DFT results

Formula & Space group & Case & Theory & Remark & Electron affinity χ [eV] \\
\hline
MgCrO4 & I41/amd & (110) surface, 9.4 Å film & DFT (r2SCAN) & doubtful & 5.96 \\
Al1 N2 Sc1 & Pna2$_{1}$ & (010) surface, 3.4 Å thick & DFT-PBEsol & - & 2.33 \\
Lu1 Nb1 O4 & P2$_{1}$ & (001) surface, 16.0 Å thick & DFT-PBE & - & 1.31 \\
wurtzite MgTe & P6$_{3}$mc & (10$\bar{1}$0) surface, 4.0 Å thick & DFT-PBE & - & 2.97 \\